Simulation summary

* IrZnLa2O6 (P21/c): r²SCAN volume 12.6 Å³/atom
* TlBiO2 (C2/c): rev-vdW-DF2 volume 21.5 Å³/atom
* LuBi7Cd16Sb8O48 (R3): r2SCANh volume 13.6 Å³/atom
* Zr3Fe4Si4 (Immm): r²SCAN volume 14.7 Å³/atom